Calculated properties

[WC] Sr2ZrTiO6 (Fm-3m) (remark: doubtful: the cell and its end members may not have kept one structure): ΔE_mix vs. Pm-3m SrTiO3 and Pm-3m SrZrO3 = 1.256 meV per atom